Within r2SCAN+SOC + Boltzmann transport with a constant mean free path, Pt3Ge (space group I4/mcm) (r2SCAN structure) (remark: not checked against measurements; the lattice has imaginary phonons at 295 K in one or more functionals) is found to have a relative resistivity change in a transverse magnetic field (orbital effect, averaged over three axes, B times mean free path of 100 T nm) of 4.2 %, a relative resistivity change in a transverse magnetic field (orbital effect, averaged over three axes, B times mean free path of 1000 T nm) of 160 %, an orbital magnetoresistance with field parallel to current (average of three axes, B times mean free path = 100 T nm) of 0.63 % and an orbital magnetoresistance with field parallel to current (average of three axes, B times mean free path = 1000 T nm) of 10 %.

the surface reaction SiCl(ads) → Cl(ads) + Si(ads) on Co(0001) was studied in r2SCAN+rVV10//rev-vdW-DF2 (remark: the same calculation in rev-vdW-DF2 missed its lab check), where its activation energy (Ea) relative to the adsorbed reactant state equals 0.44 eV.

A recoiling N atom in Si3N4 (β-Si3N4 structure, on a threefold axis, bonded to 3 Si, 182-atom cell at 0 K, kicked along [-0.17 -0.01 0.19 -1], 70° from pointing at a bonded neighbour, on a line that passes 1.2 Å from the N atom 3.8 Å ahead, one trajectory after a recoil of 15.7 eV) was studied in r2SCAN molecular dynamics, where its distance of the primary knock-on atom (PKA) from its initial position at 2.29 fs equals 0.33 Å, its distance of the primary knock-on atom (PKA) from its initial position at 3.83 fs equals 0.55 Å, its distance of the primary knock-on atom (PKA) from its initial position at 5.4 fs equals 0.75 Å, its distance of the primary knock-on atom (PKA) from its initial position at 7.89 fs equals 1.05 Å, its distance of the primary knock-on atom (PKA) from its initial position at 11.66 fs equals 1.42 Å and its distance of the primary knock-on atom (PKA) from its initial position at 18.05 fs equals 1.80 Å.

The model's 10 Hf atoms bonded to six O in the monoclinic HfO2(010) in a stack of TiN(001)/m-HfO₂(010)/TiN(001) stack was studied in PBEsol on r2SCAN geometries (remark: atoms' shifts narrowly missed their lab check; one small model of the interface; the stack has a lower, rebuilt form; the shift's zero is unsure by a few tenths of an eV; the frozen core made Hf's shifts 21% too large in test molecules), where its site-averaged Hf 4f core-level binding-energy shift (initial-state approximation, referenced to the mean for monoclinic HfO₂(010) sites 3 to 5.5 Å from the metal) equals 0.04 eV, its lowest initial-state ΔEB(Hf 4f) w.r.t. the mean EB of sites 3–5.5 Å from the metal in monoclinic HfO₂(010) equals -0.51 eV and its maximum initial-state (IS) Hf 4f core-level binding-energy shift, with zero at the mean line 3–5.5 Å into the monoclinic HfO₂(010) from the metal equals 0.53 eV.